First-principles data

Task: estimate the GGA-PBEsol result for Pb4SSe2Te in Cmmm.
Answer: incompressibility 53 GPa

Q: What does HSE06 give for Ta₂NbAsB₂ in Amm2, no. 38 (remark: doubtful: the cell is unstable against strain in DFT)?
A: The incompressibility is 197 GPa.

Q: What does MACE-MPA-0 (machine-learned potential) give for LuYO₃ in P2₁/m, no. 11?
A: The incompressibility is 79 GPa.

Q: What does GGA-PBEsol give for ScGaAl2N4 in P3m1?
A: The incompressibility is 179 GPa.

Task: estimate the PET-MAD-S 1.6+D3(BJ) (machine-learned potential) result for Be₂Mg₂Se₃S in Cm, no. 8.
Answer: incompressibility 65 GPa

Task: estimate the PET-MAD-S 1.6 (machine-learned potential) result for Li₂ZnGeTe₂Se₂ in P1, no. 1.
Answer: incompressibility 32 GPa

Task: estimate the HSE06 result for TiNbNi2Zn2 in P-3m1.
Answer: incompressibility 159 GPa

Q: What does PET-OMat-S+D3(BJ) (machine-learned potential) give for KAlSi in P63/mmc?
A: The incompressibility is 33 GPa.